At the r2SCAN on r2SCAN+rVV10 geometries level, a C atom (in a molecule with no bond to the surface; bonded to 2 H, N and C) of intact adsorbed HNEtMe on amorphous SiO$_{2}$ with 4.1 OH groups/nm² (at a coverage of 0.69/nm²) (remark: one small patch, and a learned potential made the glass; the surface is metastable, as it has a lower form; at best metastable, as a reacted form is lower) shows a Bader charge of C (ground state) of 0.36 e, a Bader charge of C (with the core hole, counting its charge) of -0.77 e and an adsorbate's gain of Bader electrons with the core hole (which overstates the charge transfer) of 0.08.

According to r2SCAN on r2SCAN+rVV10 geometries, a C atom (in CH3Cl2Si; bonded to 3 H and Si) of reacted SiMeCl3 (split into CH3Cl2Si (on O and Zr) and Cl (on Zr)) on bare ($\bar{1}$11) surface of monoclinic ZrO$_{2}$ (at a coverage of 0.75/nm²) (remark: other products may be lower) has a Bader charge of C (ground state) of -0.78 e, a Bader charge of C (with the core hole, counting its charge) of -1.46 e and an adsorbate's gain of Bader electrons with the core hole (which overstates the charge transfer) of 0.15.

At the DFT (r2SCAN) level, the complex formed by a Cl atom occupying a C lattice site and an As atom occupying a Si lattice site (Cl$_\text{C}$–As$_\text{Si}$) in 4H-silicon carbide (4H, q = 0, Si site (4 × C at 1.89–1.90 Å) + C site (4 × Si at 1.88–1.90 Å)) shows a Bader charge of C (mean over 3 atoms 2.3 Å from the defect's centre) of -2.27 e, a Bader charge of Si (mean over 2 atoms 2.9 Å from the defect's centre) of 2.73 e, a Bader charge of Si (one atom 3.3 Å from the defect's centre) of 1.95 e, a Bader charge of C (mean over 2 atoms 3.4 Å from the defect's centre) of -2.74 e, a Bader charge of Si (mean over 3 atoms 3.6 Å from the defect's centre) of 2.73 e and a Bader charge of C (mean over 3 atoms 4.2 Å from the defect's centre) of -2.73 e.

At the r2SCAN on r2SCAN+rVV10 geometries level, a C atom (in a molecule with no bond to the surface; bonded to 3 H and C; one of 2 alike) of intact adsorbed SiMe3(NEt2) on amorphous Al2O3 with 7.2 OH per nm² (coverage 0.90 per nm²) (remark: one small patch, and a learned potential made the glass; the surface is metastable, as it has a lower form) shows a Bader charge of C (ground state) of -0.01 e, a Bader charge of C (with the core hole, counting its charge) of -1.11 e and an adsorbate's gain of Bader electrons with the core hole (which overstates the charge transfer) of 0.07.